With HSE06 ΔSCF on r2SCAN+rVV10 geometries, we obtain for an O atom (bonded to C and Ta; accepting an H bond from O; one of 5 alike) of intact adsorbed Ta(OMe)5 on α-cristobalite SiO2(101) with 4.9 single silanols per nm² (coverage 0.61 per nm²) (remark: not checked against measurements) a core-level O 1s binding-energy shift (relative to O bonded to C and Ta in gaseous Ta(OMe)5) of -0.23 eV.

Calculations on the reaction Si-O + NH3 → Si-NH2 + H-O of one molecule with one Si-O bond in amorphous HfSiO4 network (at one 1.62 Å bond picked as typical, with the attacked Si bonded to 4 O, and the leaving O to 2 Si at an angle of 133° to the bond, with the molecule beside it, before it reacts) with r2SCAN+rVV10 (remark: a learned potential made the glass; other bonds change too) yield a Bader charge of the attacked Si of 3.25 e, a Bader charge of the leaving O of -1.63 e, a Bader charge of the molecule's N of -1.25 e and a Bader charge of the transferred H of 0.48 e.

Calculations on the band of the scissor of NH2 bonded to Mo and N (one mode per cell) at the reacting site after the step N2H4 → NHNH2* + H* (N2H4 dissociates at a bond to H) on Mo(110) covered by half a monolayer of O in 3-fold hollow sites with (2×1) periodicity (1.1 nm² cell) with PBEsol (remark: not checked against measurements; the product may have lower forms) yield an infrared intensity (per cell, field normal to the surface) of 19 km/mol.

With RPBE//rev-vdW-DF2, we obtain for Rh(acac)(cod) adsorbed on Rh(211) precovered with 5.6 Al per nm² (1.78 nm² cell, acac: acetylacetonate, cod: 1,5-cyclooctadiene) (remark: the same calculation in rev-vdW-DF2 missed its lab check on clean surfaces; it may split as it lands; the clean surface was searched harder than the layer) a change in adsorption energy from the clean surface (positive if weaker) of -0.24 eV.

Calculations on interstitial O near the interface of amorphous Al2O3 on amorphous SiO2 (0.7 Å into the amorphous SiO2 from interface 2, bonded to 1 Al + 1 Si at charge +1, bonded to 1 Al + 1 Si at charge -2, Fermi level at the VBM of amorphous Al2O3, against O2 molecules) with r2SCAN (remark: one site in one model; the defect moves or rebonds away from this site; its depth differs with its charge; not checked against measurements) yield a formation energy (charge -1) of 1.83 eV and a formation energy (charge -2) of 3.25 eV.

Calculations on random substitution of nickel by fluorine in Ni2Si [No. 62] (6.2 per 100 lattice sites, or 9% of the Ni sites) with r2SCAN on PBEsol geometries (remark: many defects may have changed form on relaxing) yield a rough share of the projected density of states at the Fermi level (on Si) of 8 %, a rough share of the projected density of states at the Fermi level (on Ni) of 91 % and a rough share of the projected density of states at the Fermi level (on F) of 1 %.

Calculations on the surface reaction CH3CH2I_ads → CH2CH2I_ads + H_ads on Ir(111) with 2.9 × 10¹⁴ cm⁻² of preadsorbed PF3 (1.03 nm² cell) with r2SCAN+rVV10//rev-vdW-DF2 (remark: not checked against measurements) yield a reaction energy (each species adsorbed separately) of -0.09 eV.

With r2SCAN+rVV10, we obtain for a top Li atom (originally bonded to 5 F) carrying 1 dmae (the surface has 1 F fewer; dmae = 2-dimethylaminoethoxide) on (100) LiF (1.18 nm² cell) a Bader charge of the Li atom of 0.91 e, a total Bader charge of the ligands of -0.89 e, an outward displacement of the Li atom of 0.22 Å, a length of the Li atom's shortest bond to the surface of 2.00 Å and a number of the Li atom's remaining bonds to the surface of 4.